r2SCAN on r2SCAN+rVV10 geometries gives a surface Ru atom (bonded to 9 Ru, and to N of the adsorbate; level with the adsorbate-free surface's top heavy atom; one of 2 alike) beside the adsorbed product of the step SiMe3* → SiMe2* + Me* (earlier: SiMe3(NMe2) dissociates at its bond to NMe2) on pristine Ru(0001) (0.99 nm⁻² coverage) (remark: the product may have lower forms) a Bader charge on Ru in the ground state of 0.15 e and a Bader atomic charge q(Ru) in the core-hole final state, hole charge counted of -0.15 e.
r2SCAN on r2SCAN+rVV10 geometries predicts that a surface Ru atom (bonded to H, 6 Al and 4 Ru; level with the adsorbate-free surface's top heavy atom; one of 2 alike) beside reacted Ru(EtCp)2 (split into C14H17Ru (on Al and Ru) and H (on Ru)) on RuAl(110) (clean surface) (1.00 nm⁻² coverage) (remark: other products may be lower) has a Bader charge on Ru in the ground state of -1.64 e and a Bader atomic charge q(Ru) in the core-hole final state, hole charge counted of -1.50 e.